DFT results

When Zr2TiS2Se4 (P3m1) is calculated with DFT (LDA) (remark: doubtful: it includes the strain energy of another functional's geometry), the formation energy is -1.4 eV atom⁻¹.
We ran MACE-MPA-0 (machine-learned potential) on NbPt4Se10 (C2/m) (remark: doubtful: it includes the strain energy of another functional's geometry) and found that its formation energy is -0.4 eV atom⁻¹.